Computed values

PBEsol predicts that RbH8InN4 in P4/n ((001)-plane biaxial strain: +0.75%) has an out-of-plane strain normal to (001) of -0.575 %.
PBE gives Cu2HgSnSe4 in I-4 (-2% biaxial strain in the (001) plane) an out-of-plane strain normal to (001) of 2.569 %.
PBE gives AlNi2Hf2 in P4/mbm ((001)-plane biaxial strain: +1.6%) an out-of-plane strain normal to (001) of -1.749 %.
PBE gives CrCa2O4 in I4/mmm ((001)-plane biaxial strain: -1.5%) an out-of-plane strain normal to (001) of 1.021 %.